First-principles data

Na4ZrS4 (P4_2/nmc, tetragonal) / HSE06 / calculated band gap: 3.78 eV
La3MnGaS7 (P6_3, hexagonal) / r2SCAN / largest site-resolved magnetic moment: 4.24 Bohr magnetons / saturation magnetization: 0.00 T / E(lowest non-FM order) − E(FM): -94 meV per magnetic atom